PET-OMat-S (machine-learned potential) predicts that a neutral vacancy on the Se sublattice (site 2 of 5) in HfPt3Se5Te3 in P3m1 (pure-element reservoirs, 36-atom supercell) (remark: doubtful: it includes the strain energy of another functional's geometry) has a formation energy E_f of 1.6 eV.

HSE06 hybrid DFT gives a neutral vacancy on the Ga sublattice (site 1 of 2) in InGa2Al3Sb6 in Pm (pure-element reservoirs, 48-atom supercell) (remark: doubtful: it includes the strain energy of another functional's geometry) a formation energy E_f of 3.4 eV.

HSE06 hybrid DFT gives a neutral In-on-Bi antisite defect in Au4InBiSb2 in I4/mmm (pure-element reservoirs, 32-atom supercell) (remark: doubtful: it includes the strain energy of another functional's geometry) a formation energy E_f of -0.4 eV.

MACE-MPA-0 (machine-learned potential) predicts that a neutral Ge vacancy in CsGeBrI2 in P1 (30-atom cell, from the pure elements) has a formation energy E_f of 1.2 eV.

vdW-DF-cx gives a neutral O interstitial in Rb2FeSe2O6 in R-3m (44-atom cell, from the pure elements) (remark: doubtful: it includes the strain energy of another functional's geometry) a formation energy E_f of -0.9 eV.

mBEEF predicts that a neutral vacancy on the O sublattice (next to 1 Fe and 2 Ir) in FeIrO4 in I41md (pure-element reservoirs, 24-atom supercell) (remark: doubtful: it includes the strain energy of another functional's geometry) has a formation energy E_f of 3.6 eV.

SOGGA11 gives a neutral vacancy on the Ba sublattice (13-fold site) in Ba4BiTeO in Cmcm (pure-element reservoirs, 28-atom supercell) (remark: doubtful: it includes the strain energy of another functional's geometry) a formation energy E_f of 0.4 eV.

mBEEF predicts that a neutral Te-on-Ti antisite defect (next to 6 Se) in Hf3Ti2Se9Te in P3m1 (pure-element reservoirs, 45-atom supercell) (remark: doubtful: it includes the strain energy of another functional's geometry) has a formation energy E_f of 3.7 eV.

AM05 predicts that a neutral native C interstitial in YPt2B2C in I4/mmm (pure-element reservoirs, 30-atom supercell) (remark: doubtful: it includes the strain energy of another functional's geometry) has a formation energy E_f of 2.7 eV.

rVV10 predicts that a neutral Zr-on-Hf antisite (site 2 of 2) in Hf3Zr2S8Te2 in P-3m1 (45-atom cell, from the pure elements) has a formation energy E_f of 0.0 eV.

MACE-MPA-0 (machine-learned potential) predicts that a neutral Cr-on-Hf antisite defect in Hf2WCr3 in R-3m (pure-element reservoirs, 24-atom supercell) has a formation energy E_f of 1.9 eV.

PET-OMat-S (machine-learned potential) gives a neutral Au-on-Ag antisite defect (next to 3 Ag, 6 Au and 3 In) in Au5Ag4In3 in Cm (pure-element reservoirs, 36-atom supercell) a formation energy E_f of -0.1 eV.